{"compound": "CaCo2B2N", "space_group": "I4/mmm", "method": "r2SCAN", "calculated density [g/cc]": 5.17}
{"compound": "La4SrN5", "space_group": "Immm, no. 71", "method": "r2SCAN", "calculated density [g/cc]": 6.38}
{"compound": "AgInBi", "space_group": "Immm", "method": "r2SCAN+rVV10", "calculated density [g/cc]": 9.79}
{"compound": "V2ZnAl", "space_group": "P4/mmm", "method": "r2SCAN", "remark": "elastically unstable", "calculated density [g/cc]": 5.68}
{"compound": "Sn", "space_group": "Fm-3m", "method": "r2SCAN", "calculated density [g/cc]": 7.21, "measured": "Sn (phase not stated): density 7.3 g/cm³ (293 K, higher of two allotrope values)"}
{"compound": "Bi4Pt3Ce3", "space_group": "I-43d, no. 220", "method": "r2SCAN+rVV10", "calculated density [g/cc]": 12.1}
{"compound": "Zn2NCl", "space_group": "Pna2_1, no. 33", "method": "r2SCAN", "calculated density [g/cc]": 4.44}
{"compound": "InAgBaGe2", "space_group": "I-4m2, no. 119", "method": "r2SCAN", "calculated density [g/cc]": 6.82}